orthorhombic In2Ga2Sr [Imm2, #44], with the lattice vectors of SrGa2Al2 | LDA | computed band-gap energy: 0.00 eV
Sr2NI [R-3m] | HSE06@PBE | computed band-gap energy: 2.76 eV
trigonal ordered Cd0.375Mg0.625S [P3m1, #156] | HSE06@PBE | computed band-gap energy: 2.77 eV
GeSi5N8 [I-4], -0.8% biaxial strain in the (001) plane | HSE06@PBE | computed band-gap energy: 5.20 eV